1. Ba$_{3}$NTe [No. 221]: r²SCAN+rVV10 bulk modulus K 41 GPa
2. BaYb3O4 [R-3m]: r²SCAN bulk modulus K 110 GPa
3. terbium gallium oxide (Tb$_{4}$Ga$_{2}$O$_{9}$) [No. 14]: r²SCAN bulk modulus K 123 GPa
4. yttrium hafnium nitride (Y$_{2}$HfN$_{3}$) [No. 12]: r²SCAN bulk modulus K 204 GPa